First-principles data

According to DFT-r2SCAN, a substitutional Cu impurity at the Zn site (site 4 of 4) in Mg4Zn4S5Se3 in P3m1 (site fraction 1/12) has a ΔE_sub of 1.83 eV.
At the vdW-DF3-opt2 level, LaNi3Zn2 in Cmcm shows a near-Fermi-level density of states (DOS, window half-width ≈ 0.4 eV) of 0.730 states/eV per atom.
According to DFT-r2SCAN, ScAg2Zn in P4mm has a near-Fermi-level density of states (DOS, window half-width ≈ 0.2 eV) of 0.578 states/eV per atom and an average Fermi velocity of 4.353 10⁵ m/s.
At the DFT-PBEsol level, KBaSb(110) in F-43m (17.3 Å slab) shows an IP of 3.07 eV.
According to rev-vdW-DF2, a substitutional Y impurity at the La site (14-fold site) in La3Ir2 in R-3 (site fraction 1/18) has a near-Fermi-level density of states (DOS, window half-width ≈ 0.4 eV) of 0.765 states/eV per atom.
At the DFT-r2SCAN level, the (110) surface of Ir2Rh in I4/mmm (9.5 Å film) shows a vacuum work function of 5.44 eV.
At the HSE03+SOC level, copper indium sulfide(100) in Pnma (6.4 Å slab) shows an IP of 6.35 eV. In experiments on CuInS2 (I-42d), the ionisation energy is 5.05 eV.
At the DFT-r2SCAN level, a neutral Ag interstitial in PtAg15 in P-6m2 (32-atom cell) shows a near-Fermi-level density of states (DOS, window half-width ≈ 0.4 eV) of 0.267 states/eV per atom.
According to DFT-PBEsol, La2RhIn8 in Cmmm has a near-Fermi-level density of states (DOS, window half-width ≈ 0.4 eV) of 0.412 states/eV per atom.
According to DFT-PBEsol, Zr3Au3Cu2(10-10) in P-62m (5.9 Å slab) has a vacuum work function of 3.87 eV.
According to PET-OMat-S (machine-learned potential), a substitutional Zn impurity at the Ni site in Ba6NiCu in P-31c (site fraction 1/4) has a ΔE_sub of -0.07 eV.
According to DFT-HSE06, CoPtNi2Al4 in I4/mmm has a near-Fermi-level density of states (DOS, window half-width ≈ 0.4 eV) of 0.187 states/eV per atom, a spin polarization P close to the Fermi level of 17.03 % and a largest local magnetic moment (spin contribution) of 1.613 μ_B.
According to DFT-r2SCAN, a substitutional As impurity at the Te site (site 3 of 7) in Sn2Ge6SeTe7 in P1 (site fraction 1/14) has a calculated max. energy gap near E_F of 0.251 eV and a calculated occupied-unoccupied gap of 0.000 eV.
At the DFT-r2SCAN level, Mn3Co5Ni2(110) in P4/mmm (5.2 Å slab) (remark: not the ground state) shows a net magnetization of 2.25 μB/atom.
At the DFT-PBEsol level, a neutral Zn antisite on the Zr site in Zr3PtNi2Zn3 in P31m (27-atom simulation cell) shows a near-Fermi-level density of states (DOS, window half-width ≈ 0.4 eV) of 0.674 states/eV per atom.
At the DFT-PBEsol level, the (010) surface of NaBi2NbO6 in P21/c (6.0 Å film) shows an E_surf of 0.54 J/m^2.
At the DFT-r2SCAN level, RuIr2Co2(10-10) in P-3m1 (6.9 Å slab) (remark: doubtful) shows a vacuum work function of 4.67 eV.
According to mBEEF, Heusler MnFe2Si has a near-Fermi-level density of states (DOS, window half-width ≈ 0.4 eV) of 0.712 states/eV per atom, a spin polarization P close to the Fermi level of 98.79 % and a largest local magnetic moment (spin contribution) of 2.882 μ_B.
At the PBEsol+DMFT level, Rb2PdH4(100) in I4/mmm (6.0 Å slab) shows a largest long-lived d-shell local moment in the paramagnetic state of 0.000 μ_B and a maximum short-time (τ = 0) d-shell moment of 0.656 μ_B.
According to vdW-DF3-opt1, TiBi2(100) in Fddd (8.6 Å slab) (remark: doubtful: it includes the strain energy of another functional's geometry) has an E_surf of 0.91 J/m^2.
At the DFT-PBEsol level, the neutral P vacancy (site 1 of 4) in ordered In0.25Al0.75P in R3m (pure-element reservoirs, 32-atom supercell) (remark: doubtful) shows a defect formation energy of 2.27 eV.
At the DFT-HSE06 level, a substitutional Al impurity at the Sn site in Sn2As2Se5 in P-3m1 (site fraction 1/8) shows a calculated max. energy gap near E_F of 0.488 eV and a calculated occupied-unoccupied gap of 0.000 eV.
At the optB86b-vdW level, La2SnO5(100) in Pbam (9.8 Å slab) shows an IP of 5.98 eV.
At the MACE-MPA-0 (machine-learned potential) level, SnPd7Te8 in Cm (two solute atoms far from each other) shows a pairwise interaction energy ΔE_int (positive = repulsive) of -0.026 eV.
According to PET-OMAD-S (machine-learned potential), LaHf2Ir2 in I4/mmm has an average volume per atom of 22.0 Å³ per atom.
According to DFT-r2SCAN, the neutral Ag vacancy (next to 2 Ag, 5 Al and 5 Zn) in Ag3Zn4Al4 in P-1 (33-atom simulation cell) has a mean outward NN displacement Δr around the defect of -0.064 Å and a greatest distance moved by any host atom of 0.189 Å.
According to DFT-HSE06, a film with its surfaces parallel to the (10-11) planes of Fr2BiF6 (roughly 8 angstroms thick, using the ordered phase's crystallographic axes, outermost fluorine atoms replaced by bromine) has a calculated E_gap of 0.00 eV.
According to mBEEF, Ba2La2CuAgO8 in Amm2 has a near-Fermi-level density of states (DOS, window half-width ≈ 0.4 eV) of 0.246 states/eV per atom.
At the DFT-r2SCAN level, a substitutional Si impurity at the O site in rock-salt barium oxide in Fm-3m (3.7% Si-doped) shows a calculated max. energy gap near E_F of 0.905 eV and a calculated occupied-unoccupied gap of 0.000 eV. Experimentally, undoped BaO (Fm-3m) has a band gap of 4.2 eV (single crystal).
At the DFT-HSE06 level, a substitutional Sn impurity at the Al site in Sr3ZrAl2O9 in P-3m1 (site fraction 1/4) shows a ΔE_sub of 1.48 eV.
At the r²SCAN+D3(BJ) level, Cu2CdGeSTe3(010) in Cm (12.7 Å slab) shows a calculated min. direct gap of 0.689 eV.
At the DFT-r2SCAN level, Na substituting for Mg in Mg6MnO8 in Fm-3m (16.7% Na) shows a cell parameter a of 8.456 Å, a mean dopant–neighbour distance over the 6 closest atoms of 2.202 Å and a relative variation of the volume per atom of 3.349 %.